Simulation summary

AgCu5 in Amm2, no. 38 by r2SCAN => formation energy 0.09 eV per atom
Mg8S6TeSe in I-42m, no. 121 by PBEsol => formation energy -1.29 eV per atom
RbK2Cl3 in Immm by TPSS (remark: doubtful: it includes the strain energy of another functional's geometry) => formation energy -1.99 eV per atom
MgSc3Fe2 in P4/mmm, no. 123 by LDA (remark: doubtful: it includes the strain energy of another functional's geometry) => formation energy -0.17 eV per atom
lithium hexachloroiridate(IV) in R-3, no. 148, 2D sheet, 1-layer by rVV10 => formation energy -1.21 eV per atom
Fe2Cu4AlIn7 in C2, no. 5 by PBEsol => formation energy 0.08 eV per atom
CaZrAsPO8 in Cm by BEEF-vdW => formation energy -2.52 eV per atom
V4Co2Ni3 in Fmm2, no. 42 by PET-OMat-S (machine-learned potential) => formation energy -0.14 eV per atom
Ta2Ru3IrAl2 in P4mm by mBEEF (remark: doubtful: it includes the strain energy of another functional's geometry) => formation energy -0.76 eV per atom
CdIn2SnAs2P2 in Fmm2, no. 42 by PBEsol => formation energy -0.14 eV per atom
SrCaSe3S in Aem2, no. 39 by HSE06 => formation energy -1.45 eV per atom
NiCuAl2 in Fm-3m by LDA (remark: doubtful: it includes the strain energy of another functional's geometry) => formation energy -0.47 eV per atom